First-principles data

With DFT-HSE06, we obtain for trigonal MgGe₂Si₆Se₂ (P3̄m1, no. 164) a computed VBM–CBM gap of 1.22 eV.
Calculations on orthorhombic BaHf₄N₆ (Cmmm, no. 65) with DFT-r2SCAN yield an enthalpy of formation of -1.72 eV atom⁻¹.
Calculations on orthorhombic SrCr₂O₄ (Pmmn, no. 59) with r2SCAN+U yield a net magnetization of 0.00 μB/atom.
Calculations on the (02-21) surface of Ba2PbZrO6 (R-3) with DFT-r2SCAN yield a surface energy γ of 1.16 J m-2.
With DFT-r2SCAN, we obtain for Pt4Cu (I4/m) an atomic volume of 14.6 Å^3/atom.
Calculations on tetragonal ThPd₈ (I4/mmm, no. 139) with DFT-r2SCAN yield a D_calc of 12.15 g/cm³, a formation energy with respect to competing phases of -8 meV atom⁻¹, an E_coh of 4.79 eV atom⁻¹ and a DOS(E_F) of 0.63 per eV per atom.
With DFT-PBEsol, we obtain for orthorhombic La₂GaSe (Cmcm, no. 63) a D_calc of 6.43 g/cm³, a formation energy with respect to competing phases of 26 meV atom⁻¹ and a DOS(E_F) of 0.72 per eV per atom.
Calculations on trigonal TlBa₆Ru₄NbO₁₈ (P3̄m1, no. 164) with r2SCAN+rVV10 yield a shear modulus of elasticity of 44 GPa and an E-modulus of 110 GPa.
Calculations on MgB7 (Imma) with DFT-HSE06 yield a computed smallest direct gap of 2.47 eV.
Calculations on rhombohedral Ag₄SbTe (R3m, no. 160) with r2SCAN+rVV10 yield a shear modulus of elasticity of 8 GPa and an E-modulus of 23 GPa.
Calculations on Ti6Al4Bi (P4/nmm) with DFT-r2SCAN yield an average surface energy of the equilibrium crystal shape of 1.10 J m-2, a relative area of the most exposed facet family in the Wulff construction of 52 % and an elongation of the equilibrium morphology of 1.
With r2SCAN+rVV10, we obtain for MgIn8 (Immm) an enthalpy of formation of -0.02 eV atom⁻¹.
With DD-RSH-CAM with spin-orbit coupling, we obtain for orthorhombic CsPbBr₃ an offset of the lowest direct gap above the band gap calculated with DD-RSH-CAM of 0.00 eV.
Calculations on rhombohedral Te₁₅SeO₄₈ (112̄0) (R3̄, no. 148) with DFT-r2SCAN (remark: may be polar) yield a surface energy γ of 1.25 J m-2.
With DFT-r2SCAN, we obtain for α-ThSi₂ (100) a r2SCAN-calculated energy of nondissociative adsorption of CH₄ of -0.15 eV.
With DFT-r2SCAN, we obtain for orthorhombic Sc₂PtGe₆ (Cmmm, no. 65) a K_0 of 92 GPa.
With DFT-r2SCAN, we obtain for trigonal Nb₂MoC₃ (P3̄m1, no. 164) a K_0 of 323 GPa.
With DFT-HSE06, we obtain for rhombohedral ordered In₁.₅Ga₀.₅O₃ (R3̄, no. 148) a net magnetization of 0.00 μB/atom.
With HSE06 with spin-orbit coupling, we obtain for tetragonal CaMg₄Se₅ (I4/m, no. 87) an offset of the lowest direct bandgap above the fundamental bandgap (HSE06 hybrid functional with spin–orbit interaction) of 0.45 eV and a HSE06 band gap reduction due to spin-orbit coupling of 0.12 eV.
Calculations on orthorhombic Zr₃PdBi₇ (Pnma, no. 62) with DFT-r2SCAN yield a computed VBM–CBM gap of 0.00 eV.
Calculations on CaMg2Be2Mo2N6 (P-3m1) with DFT-r2SCAN yield a K_0 of 231 GPa.
Calculations on monoclinic Fe₂O₃ (C2/m, no. 12) with DFT-HSE06 yield a computed smallest direct gap of 3.48 eV and a D_calc of 3.85 g/cm³. Experimentally, Fe2O3 (R-3c) has a density of 5.3 g/cm³ (native mineral). Experimentally, Fe2O3 (corundum, R-3c) has a smallest direct gap of 2.58 eV (photoelectrochemical spectral response).
Calculations on orthorhombic FeGaSiO₅ (010) (Pnma, no. 62) with DFT-r2SCAN yield an ionisation energy of 7.70 eV.
With DFT-r2SCAN, we obtain for Ca4GeSi3 (Pmm2) a net magnetization of 0.00 μB/atom.
With DFT-r2SCAN, we obtain for tetragonal LiZnAlAs₂ (111) (P4̄m2, no. 115) a surface energy γ of 0.68 J m-2.
With r2SCAN+rVV10, we obtain for SrCuSbS3 (Pmn21) a computed smallest direct gap of 1.23 eV.
Calculations on monoclinic ordered Sn₀.₂₅Ge₀.₇₅Se (Pm, no. 6) with r2SCAN+rVV10 yield an enthalpy of formation of -0.27 eV atom⁻¹.
With DFT-r2SCAN, we obtain for the (001) surface of W2Pt5Cu2 (I4/mmm) a surface energy γ of 1.80 J m-2.
With DFT-r2SCAN, we obtain for orthorhombic BaRuO₄ (Pna2₁, no. 33) a maximum on-site magnetic moment of 0.79 μB, a saturation magnetization of 0.00 T and a min(E_non-FM) − E_FM of -6 meV per magnetic atom.
Calculations on monoclinic RhVO₄ (P2₁, no. 4) with r2SCANh yield a net magnetization of 0.00 μB/atom.
Calculations on γ-FeO(OH) (Cmc21) with r2SCAN+U yield a D_calc of 3.95 g/cm³ and a formation energy with respect to competing phases of 25 meV atom⁻¹. Experiment gives it a density of 3.961 g/cm³ (lepidocrocite, X-ray).
Calculations on orthorhombic NiIr₂ (031) (Immm, no. 71) with the study of adsorption in HSE06+D4 (starting from r2SCAN's structures) yield a N adsorption energy (HSE06+D4) of -0.67 eV, an O adsorption energy (HSE06+D4) of 0.07 eV and a difference in adsorption energies ΔE_ads(N) − ΔE_ads(O) from D4-corrected HSE06 of -0.73 eV.